At the PW91 level, the Au-Cu-Sn compound AuCu3Sn4 (C2/m) (+4.5% shear, axes [010] and [100]) shows an average DOS within approximately ±0.2 eV of the Fermi level of 0.337 states/eV per atom, an energy relative to the unstrained structure of 5.273 meV per atom and a shear stress of 1.859 GPa.